| Crystal | Symmetry | System | Theory | Remark | Conduction-band effective mass [mₑ] |
|---|---|---|---|---|---|
| Pb2AlTaO6 | P4/mmm | -0.5% biaxial strain in the (001) plane | PBE | doubtful | 0.43 |